According to PBEsol, the (11-20) surface of Hg2ZnTe3 (P3m1) (6.7 Å film) has a theoretical direct gap E_g,dir of 1.036 eV.